Calculated properties

| Compound | Space group | Method | Energy of formation [eV/atom] |
|---|---|---|---|
| Zr5Pd9P7 | Amm2 | DFT (r2SCAN) | -1.01 |